Simulation summary

- tetragonal BaAg2Sn2 (I4/mmm, #139), 119Sn Mössbauer parameters: DFT-r2SCAN isomer shift at Sn nuclei (CaSnO3 or SnO2 standard) 2.29 mm/s, Sn quadrupole splitting 1.30 mm/s, EFG Vzz (Sn) -15.7 ×10²¹ V/m², EFG asymmetry (Sn) 0.00
- monoclinic Tl3USn2S6 (C2/m, #12), 119Sn Mössbauer parameters: r2SCAN+rVV10 isomer shift at Sn nuclei (CaSnO3 or SnO2 standard) 3.88 mm/s, Sn quadrupole splitting 0.06 mm/s, EFG Vzz (Sn) -0.67 ×10²¹ V/m², EFG asymmetry (Sn) 0.07
- tetragonal TaRh9Sn2 (P4/mmm, #123), 119Sn Mössbauer parameters: DFT-r2SCAN isomer shift at Sn nuclei (CaSnO3 or SnO2 standard) 1.43 mm/s, Sn quadrupole splitting -0.11 mm/s, EFG Vzz (Sn) 1.33 ×10²¹ V/m², EFG asymmetry (Sn) 0.00
- hexagonal Ni2HfSn (P63/mmc, #194), 119Sn Mössbauer parameters: DFT-r2SCAN isomer shift at Sn nuclei (CaSnO3 or SnO2 standard) 1.40 mm/s, Sn quadrupole splitting -1.54 mm/s, EFG Vzz (Sn) 18.6 ×10²¹ V/m², EFG asymmetry (Sn) 0.00